Q: What does HSE06 give for Si incorporated on the In sublattice (site 2 of 2) in In$_2$Ga$_4$BP$_7$ (Cm, monoclinic) (1 in every 4 substituted)?
A: The calculated widest band gap in the vicinity of the Fermi level is 1.403 eV and the calculated energy separation between the highest filled and lowest empty states is 0.000 eV.

Task: estimate the PBEsol result for a neutral native Nb interstitial in Sc$_2$TaNbO$_8$ (P2, monoclinic) (supercell size: 24 atoms).
Answer: calculated widest band gap in the vicinity of the Fermi level 1.969 eV and calculated energy separation between the highest filled and lowest empty states 0.000 eV